First-principles data

According to r²SCAN, Fe5Co4 in I4/mmm, No. 139 has a modulus of elasticity in shear of 110 GPa and a Young's modulus of 279 GPa.
According to HSE06, 8H-ZnS has a calculated Eg^dir of 3.30 eV, a ρ_calc of 4.05 g/cm^3 and a formation energy with respect to competing phases of -604 meV/atom. Experimentally, it has a band gap of 3.83 eV (8H). Experimentally, ZnS (phase not stated) has a density of 4 g/cm³ (pigment).